DFT results

Q: What does HSE06@PBE give for SnGeO4 in I4_1/a?
A: The computed minimum direct band gap is 2.584 eV.

Task: estimate the PET-MAD-S 1.6 (machine-learned potential) result for tetragonal rutile SnO2 (under biaxial strain of +0.5% in the (001) plane).
Answer: elastic strain energy 0.591 meV atom⁻¹ and half-trace of the in-plane stress tensor (compression negative) 1.553 GPa

Task: estimate the AM05 result for Ba2AlNbO6 in Fm-3m.
Answer: lowest ω_opt(Γ) (< 0 if imaginary) 139.8 1/cm

Q: What does LDA give for Mo3VS8 in Imm2 (uniaxially strained by +0.5% along [001])?
A: The cell volume per atom is 17 Å3/atom.